DFT results

1. a-InGaZnO4 (low density, 5.24 g/cc), O atom (bonded to 2 In and 1 Zn; 3.41 Å from the defect) at an O vacancy holding two H (charge +2; as one H on metal and a hydroxyl; the missing O was bonded to 2 In and 2 Zn; nearest metals Zn at 1.9 Å, Zn at 2.0 Å, In at 2.3 Å, In at 2.7 Å and Ga at 3.5 Å): r²SCAN (remark: not checked against measurements; a learned potential made the glass; without the cell's charged background, about 0.2 eV higher per unit of positive charge; with the core hole its sign may differ) O 1s BE shift (initial state only) vs. mean O BE of the defect-free film 0.37 eV, O 1s binding energy shift without final-state effects, relative to the same atom in the absence of the defect -0.02 eV